Calculations on Li3Sb in Fm-3m, cubic (temperature: 600, bands: hse06, doping: 21) with Boltzmann transport with scattering in proportion to the density of states (r2SCAN's bands fitted to HSE06's, with spin-orbit coupling) yield a Seebeck coefficient α with DOS-proportional scattering at an n-type doping level of 10²¹ cm⁻³ and 600 K of -25 μV K⁻¹ and a S (p-type, 10²¹ cm⁻³, 600 K, 1/τ ∝ DOS) of 44 μV K⁻¹.
Calculations on BaF4Zn in Cmc2_1, orthorhombic with r²SCAN yield a shear modulus of 27 GPa and a Young's modulus E of 71 GPa.
With HSE, we obtain for BeN3OPSi in P2_1/m, monoclinic a theoretical band gap Eg of 4.74 eV.
With r2SCAN+U, we obtain for Fe3O6Rh in R3, rhombohedral a theoretical smallest direct gap of 1.41 eV.
Calculations on AgBa8P5 in P2_1/m, monoclinic with r2SCAN+rVV10 yield a crystal density of 4.41 g/cm^3, a decomposition energy (negative if stable) of 61 meV/atom and an E_coh per atom of 3.86 eV per atom.
With phonons at Γ and the response to a field (r2SCAN), we obtain for CuInSiTe4 in I-4 (temperature: 900, bands: hse06, carriers: electrons, doping: 19) an AMSET input static dielectric constant ε0 of 12.5 and an effective energy of the polar optical phonons of 20 meV.
With HSE, we obtain for GaAl4N5 in R3m an atomic volume of 10.6 Å³/atom.
Calculations on Ba2MoO6Ta in P4/mmm, tetragonal with r²SCAN yield a shear modulus of 106 GPa and a Young's modulus E of 264 GPa.
Calculations on Sr2SiO4 in Pna21 with r²SCAN yield an atomic volume of 14.0 Å³/atom.
Calculations on BaMgSi in P4/nmm, tetragonal with r2SCAN, with independent particles yield a k_film(365 nm) of 2.95 and a real part of the film's complex refractive index at 365 nm of 2.78.
Calculations on KS2Ta in P6_3/mmc, hexagonal with r²SCAN yield a crystal density of 5.95 g/cm^3, a decomposition energy (negative if stable) of 49 meV/atom and an E_coh per atom of 5.01 eV per atom.
With perturbation theory (r2SCAN), we obtain for Sr2BiI in Fd-3m (temperature: 900, bands: hse06, carriers: electrons, doping: 19) a high-frequency dielectric constant used as input to AMSET of 6.3.
With HSE, we obtain for AsCdP in P4_12_12, tetragonal a formation enthalpy of -0.15 eV per atom.
Calculations on Ba6O5 in P4/mmm with r2SCAN+rVV10 yield a bulk modulus K of 60 GPa.
Calculations on CaIn2N4Sn in Pmn2_1, orthorhombic with r²SCAN yield a crystal density of 5.75 g/cm^3, a decomposition energy (negative if stable) of 29 meV/atom and an E_coh per atom of 3.99 eV per atom.
Calculations on HfOs in Pm-3m (spin-orbit: if heavy) with Ziman's formula (on r2SCAN's electron-phonon coupling, with PBEsol's spin-orbit correction) yield a relative increase in electron-phonon resistivity with temperature at room temperature in r²SCAN (spin-orbit correction included, if any) of 0.363 % per K.
With r²SCAN, we obtain for Ge4MgSn3Te8 in R3m, rhombohedral an ε∞ of 41.95.
With GGA-PBEsol, we obtain for a (101) slab of GeOSc in P4/nmm, tetragonal a surface energy γ of 0.91 J/m2.
Calculations on BaFe2O4 in P2_1, monoclinic (temperature: 300) with Boltzmann equation in PET-OMat, on a structure that the potential relaxed and DFT didn't yield a mean phonon thermal conductivity κph at room temperature from the Peierls-Boltzmann equation with a learned interatomic potential of 1.11 W m-1 K-1, a BTE-calculated κ_latt in the direction of easiest heat flow at room temperature (ML interatomic potential) of 1.19 W m-1 K-1, a smallest eigenvalue of κ_lat (ML potential, phonon BTE, T = 300 K) of 1.06 W m-1 K-1, a ratio of maximum to minimum directional lattice thermal conductivity at room temperature from the Boltzmann transport equation with a machine learning interatomic potential of 1.12, a mean phonon thermal conductivity κph at room temperature for isotopically pure material (Boltzmann transport, machine-learned force field) of 1.11 W m-1 K-1 and a mean relative phonon linewidth at room temperature (BTE, machine-learning potential) of 4.59 %.
Experimentally, CSi (phase not stated) has a mean surface energy of 2.8 J/m² (ceramic). With r²SCAN, we obtain for a (211) slab of CSi in Pm-3n, cubic a surface energy γ of 1.63 J/m2.
Calculations on Br2C2Zr3 in P-3m1, trigonal with r2SCAN, for the best-conducting or the mean polarisation (remark: above a zero of ε1 at 1.82 eV that is too damped to count) yield a lowest plasmon energy (best-conducting or mean polarization) of 20.12 eV.
Calculations on ordered PdI1.5Br0.5 in C222_1, orthorhombic with r²SCAN yield a net spin moment of 0.00 μB/atom.
Calculations on As6Bi3Ge2NaO24 in P-3, trigonal (temperature: 300) with HSE yield a HSE06 BTE lattice thermal conductivity κL in the best-conducting direction at room temperature of 6.55 W m-1 K-1, an average isotopically pure lattice thermal conductivity at room temperature (BTE, HSE06) of 4.76 W m-1 K-1, a 4-phonon scattering normalised by total scattering for heat-transporting modes at room temperature (phonon Boltzmann equation, HSE06 hybrid DFT) of 8.3 %, a MFP below which phonons contribute 50% of κ_lat at room temperature (HSE06, BTE) of 9.0 nm, a lattice thermal conductivity along the a axis at room temperature from the Boltzmann transport equation with HSE06 of 6.55 W m-1 K-1 and a lattice thermal conductivity along the b axis at room temperature from the Boltzmann transport equation with HSE06 of 6.55 W m-1 K-1.
With HSE, we obtain for BeS3 in I-43m, cubic a theoretical band gap Eg of 2.41 eV.